Calculated properties

TiGe2O6 (001) surface [C2], 17.3 Å slab
functional: DFT-r2SCAN
remark: doubtful: it includes the strain energy of another functional's geometry
surface energy: 0.64 J m⁻²

ScInAlN3 [P3m1]
functional: DFT-PBE
electron band mass: 0.53 m_0

MnNi2In [Fm-3m], neutral Ni vacancy, 32-atom cell
functional: DFT-PBE
electronic density of states near the Fermi level (within about 0.4 eV): 0.664 states/eV per atom
spin polarization near the Fermi level: -27.35 %
total spin magnetic moment of the cell: 34.54 μ_B
largest single-site spin moment (m_max): 3.654 μ_B

zincblende zinc sulfide, Br substituting for S, 1 out of 16
functional: DFT-r2SCAN
lattice constant a: 5.448 Å
average distance from the impurity site to the 4 nearest atoms: 2.665 Å
atomic volume change ΔΩ/Ω0: 3.322 %

PdNiInSb, (100) surface slab, slab thickness of about 7 Å, indexed in the ordered cell, In atoms nearest the surface replaced with Ga
functional: DFT-PBEsol
electronic density of states near the Fermi level (within about 0.2 eV): 0.437 states/eV per atom

Hf2CO (10-10) surface [R-3m], 4.7 Å slab
functional: DFT-PBEsol
surface energy: 2.57 J m⁻²

PtPd2Ni3Si3 (010) surface [Amm2], 15.9 Å slab
functional: DFT-PBEsol
electronic density of states near the Fermi level (within about 0.2 eV): 0.299 states/eV per atom

WMoSi4, (100) surface slab, ~9 Å thick ({110} of the parent tetragonal lattice), outermost Mo replaced by Ta
functional: DFT-r2SCAN
electron work function: 4.06 eV

Ta2O5 (tantalum pentoxide) [Cmmm], (010) surface plane, 13.0 Å slab
functional: DFT-PBE
IP: 5.56 eV

Cd3Zn5S8 [Pm]
functional: DFT (LDA)
mean atomic volume: 20.6 Å3/atom

FeTi2S4 (110) surface [C2/m], 9.5 Å slab
functional: DFT-r2SCAN
remark: doubtful: it includes the strain energy of another functional's geometry
surface energy: 1.01 J m⁻²

1H-CaAlSi (11-20) surface, 8.4 Å slab
functional: DFT-PBE
electronic density of states near the Fermi level (within about 0.2 eV): 0.526 states/eV per atom

CsNaCl2 (11-20) surface [R-3m], 4.4 Å slab
functional: HSE06@PBE
IP: 6.93 eV

TaV2Mn3Sn2 [Amm2]
functional: PET-OMat-S (machine-learned potential)
mean atomic volume: 15.6 Å3/atom

YGa2 [P6/mmm], (11-20) surface, 12.7 Å film
functional: DFT-r2SCAN
remark: doubtful: it includes the strain energy of another functional's geometry
surface energy: 1.42 J m⁻²

FeNiSe2 [P-3m1]
functional: DFT-PBE
mean atomic volume: 15.2 Å3/atom

Cd3ZnS4 [P1], neutral Cd-on-Zn antisite, 32-atom cell, chemical potentials of the pure elements
functional: MACE-MPA-0 (machine-learned potential)
formation enthalpy: 0.25 eV

VSe2 (vanadium diselenide) [P-3m1], nanosheet, 2-layer stack
functional: DFT (LDA)
remark: not the ground state
net spin moment: 0.00 μB/atom

TiW (010) surface [Cmmm], 6.8 Å slab
functional: DFT-PBE
electronic density of states near the Fermi level (within about 0.2 eV): 1.630 states/eV per atom

CuZnCdScS4 [I-4]
functional: DFT-PBE
excess enthalpy over a mechanical mixture of I-42m CuZn2ScS4 and I-42m CuCd2ScS4: 0.221 meV per atom

NaBiTi2O6 (sodium bismuth titanate) [C2/m]
functional: LAK
remark: doubtful: it includes the strain energy of another functional's geometry
E_form: -2.66 eV atom⁻¹

Zn2Cd3S4Te [I-4m2]
functional: Stillinger-Weber (force field)
compression modulus: 69 GPa

Zn2SeTe [R3m], neutral Zn-on-Se antisite, 28-atom supercell
functional: DFT-r2SCAN
total spin magnetic moment of the cell: 2 μ_B
largest single-site spin moment (m_max): 0.245 μ_B

Nb2CO2Se [P2_1], neutral Nb vacancy (next to 2 C and 2 O), 24-atom cell, chemical potentials of the pure elements
functional: DFT-PBEsol
formation enthalpy: 3.69 eV

ScInGa2O6 (10-10) surface [P-3m1], 5.7 Å slab
functional: DFT-PBE
EA: 4.44 eV

Sn2Ge2SSe3 [Pm]
functional: rev-vdW-DF2
lattice constant a: 4.412 Å
b lattice parameter: 3.986 Å
c-axis lattice parameter: 11.26 Å
ρ_calc: 5.467 g cm⁻³
mean distance to the closest neighbouring atom: 2.580 Å
β (conventional cell): 90.36 deg

YScNb2O8 [P2], neutral Y-on-Nb antisite (6-fold site), 24-atom cell, chemical potentials of the pure elements
functional: DFT-PBEsol
formation enthalpy: 3.13 eV

Ni2GeSi (010) surface [Pmc2_1], 11.2 Å slab
functional: DFT-PBEsol
remark: doubtful: it includes the strain energy of another functional's geometry
surface energy: 2.43 J m⁻²

BiSbSeTe2 [Cm], neutral Te vacancy (site 2 of 4), 30-atom cell
functional: r2SCANh
computed maximum gap around the Fermi energy: 0.624 eV
computed E_LUMO − E_HOMO: 0.624 eV

TiMoSe4 [P-6m2], neutral Mo vacancy, 24-atom supercell
functional: optB88-vdW
electronic density of states near the Fermi level (within about 0.4 eV): 0.604 states/eV per atom

MgO (magnesium oxide) [F-43m], (110) surface plane, 9.8 Å slab
functional: DFT-PBE
surface energy: 1.32 J m⁻²
measured: MgO (Fm-3m): mean surface energy = 1 J/m² (298 K, in vacuum)

Mg3P2 [P-3m1], (11-20) surface, 6.2 Å film
functional: DFT-PBEsol
mean distance to the closest neighbouring atom: 2.551 Å
geometric slab thickness excluding atomic radii: 4.377 Å
shortest interatomic distance: 2.503 Å